DFT results

In experiments on CrSi (P213), the Young's modulus is 269.78 GPa. According to GGA-PBEsol, CrSi (space group P213) has a shear elastic modulus of 135 GPa and an elastic modulus (E) of 336 GPa.
At the r²SCAN+rVV10 level, full-Heusler Ni2NbGa shows a shear elastic modulus of 51 GPa and an elastic modulus (E) of 141 GPa.
At the r²SCAN+D4 level, Bi1 S3 Sb1 (space group Pnma) shows a shear elastic modulus of 18 GPa and an elastic modulus (E) of 46 GPa.
At the r²SCAN level, Ac5Ir2O12 (space group C2/m) shows a shear elastic modulus of 51 GPa and an elastic modulus (E) of 135 GPa.
According to r²SCAN, BaCaSn2 (space group Cmcm) has a shear elastic modulus of 23 GPa and an elastic modulus (E) of 57 GPa.
According to GGA-PBEsol, In1 Sc1 Zr2 (space group P4/mmm) has a shear elastic modulus of 45 GPa and an elastic modulus (E) of 116 GPa.
According to r²SCAN, Ge4 Na15 (space group I-43d) has a shear elastic modulus of 9 GPa and an elastic modulus (E) of 22 GPa.
At the r²SCAN level, Ba3 Nb4 O13 (space group C2/c) shows a shear elastic modulus of 12 GPa and an elastic modulus (E) of 32 GPa.
At the r²SCAN level, La2InO2 (space group I4/mmm) shows a shear elastic modulus of 31 GPa and an elastic modulus (E) of 79 GPa.
According to r²SCAN, N4 Y1 Zr4 (space group I4/m) has a shear elastic modulus of 127 GPa and an elastic modulus (E) of 313 GPa.
At the r²SCAN level, Bi2 Co1 Hf6 (space group P-62m) shows a shear elastic modulus of 67 GPa and an elastic modulus (E) of 169 GPa.
In the lab, GaAs (F-43m) shows a Young's modulus of 116 GPa. In the lab, GaAs (zincblende, F-43m) shows a shear modulus of 48.8 GPa (isotropic polycrystal average). According to r²SCAN+rVV10, SC16 GaAs has a shear elastic modulus of 53 GPa and an elastic modulus (E) of 127 GPa.